Computed values

[r2SCAN] rhombohedral SnInNi3S2 (R-3m), tin-119 Mössbauer spectra: Sn isomer shift relative to CaSnO3 or SnO2 = 2.45 mm/s, ΔE_Q(Sn) = 2.23 mm/s, zz component of the Sn electric-field-gradient tensor in its principal axis system = -26.9 ×10²¹ V/m², asymmetry parameter of the electric field gradient at Sn = 0.00
[r2SCAN] tetragonal In3Rh4Fe (P4/mmm): maximum local spin magnetic moment μ_spin within a sphere = 3.47 μB